Crystal & Symmetry & Case & Functional & Remark & Result \\
\hline
Ni5Al4Si & P4/mmm & - & vdW-DF-cx & - & density of states N(E) averaged over approximately E_F ± 0.2 eV 0.380 states/eV per atom \\
ordered Sn1.5Si1.5Pb & P3m1 & using the Sn3Ge2Si3 cell parameters & HSE06 & - & density of states N(E) averaged over approximately E_F ± 0.2 eV 0.071 states/eV per atom \\
Ta5Rh & Cmmm & - & optB88-vdW & - & density of states N(E) averaged over approximately E_F ± 0.2 eV 0.780 states/eV per atom \\
ZrTiAs & I4/mmm & pressurized to 15 GPa & PBEsol+SOC & - & density of states N(E) averaged over approximately E_F ± 0.2 eV 0.520 states/eV per atom \\
ZrSnSe4 & C2/m & using the ZrTiSe4 cell parameters & rVV10 & - & density of states N(E) averaged over approximately E_F ± 0.2 eV 0.288 states/eV per atom \\
Sc2ZrZn & P4/mmm & - & rev-vdW-DF2 & - & density of states N(E) averaged over approximately E_F ± 0.2 eV 1.054 states/eV per atom \\
Ge2STe3 & Cm & +1.6% biaxial strain in the (001) plane & rVV10 & doubtful: it relaxed to a cell whose proportions differ from the given one's by over 8% & density of states N(E) averaged over approximately E_F ± 0.2 eV 0.410 states/eV per atom; strain energy E_s 2.321 meV/atom; average in-plane stress (tensile positive) 0.710 GPa \\
Ti3Cu4Ge2 & P-62m & - & vdW-DF3-opt1 & - & density of states N(E) averaged over approximately E_F ± 0.2 eV 0.488 states/eV per atom \\
Ge2SSe2Te & P3m1 & - & r²SCAN & - & density of states N(E) averaged over approximately E_F ± 0.2 eV 0.321 states/eV per atom \\
TaTi2Ru & P4/mmm & - & rev-vdW-DF2 & - & density of states N(E) averaged over approximately E_F ± 0.2 eV 0.914 states/eV per atom; avg. Fermi velocity v_F 3.966 10⁵ m/s \\
Ta2NbAsP2 & Amm2 & under uniaxial strain of -2% in the [001] direction & TM & - & density of states N(E) averaged over approximately E_F ± 0.2 eV 0.148 states/eV per atom; strain energy E_s 4.543 meV/atom; uniaxial normal stress (compression negative) -4.388 GPa \\
Ni2In2Ge & P-3m1 & - & vdW-DF3-opt2 & - & density of states N(E) averaged over approximately E_F ± 0.2 eV 0.394 states/eV per atom \\